Computed values

[r2SCAN+rVV10] amorphous SiO2 surface carrying 4.1 × 10¹⁴ OH/cm², gain peak (mostly the symmetric C-H stretch of CH3 bonded to O) in the infrared difference spectrum (after less before, reacting groups only, field normal to the surface, 20 cm-1 line width) of the step O-H* + O-Hf(OMe)3* → (O)2Hf(OMe)2* + MeOH (earlier: Hf(OMe)4 monomer binds at O-H and loses OMe as MeOH), cell covering 1.5 square nanometres (remark: such values missed their lab check in r2SCAN+rVV10; one small patch, and a learned potential made the glass; the product may have lower forms): harmonic wavenumber = 3001 cm-1